First-principles data

| crystal | space group | method | remark | compression modulus [GPa] | expt. |
|---|---|---|---|---|---|
| Ta7Pd6 | #166 | GGA-PBEsol | - | 234 | - |
| carbon | #227 | PET-OMat-S (machine-learned potential) | - | 424 | bulk modulus = 446 GPa (diamond) |
| LaTa2Sn2 | #139 | PET-OMAD-S (machine-learned potential) | - | 109 | - |
| TiFe2In | #123 | rVV10 | - | 147 | - |
| SrBiFeZrO6 | #146 | r²SCAN | not the ground state | 127 | - |
| AuSnSb | F-43m | GGA-PBEsol | - | 80 | - |
| Co2AgCu | Cm | SevenNet-l3i5 (machine-learned potential) | - | 153 | - |
| CsNa2AgO2 | #139 | GGA-PBEsol | - | 39 | - |
| CsRbPtCl4Br2 | #119 | r²SCAN | - | 13 | - |
| Ca2TiBiO6 | #146 | MACE-MPA-0 (machine-learned potential) | - | 96 | - |
| Lu3O | #193 | r²SCAN | - | 76 | - |
| YGaCl6 | #148 | HSE | - | 24 | - |